We ran r2SCAN with the gap of HSE06, with independent particles on Be₅Si₂N₆ (space group C2) and found that its maximum principal long-wavelength index of refraction is 2.03 and its single-oscillator energy E_0 is 11.6 eV.
When ordered Ga₀.₇₅Al₀.₂₅Sb (space group P4̄3m) is calculated with r2SCAN+rVV10 with the gap of HSE06, with independent particles, the maximum principal long-wavelength index of refraction is 3.55 and the single-oscillator energy E_0 is 3.2 eV.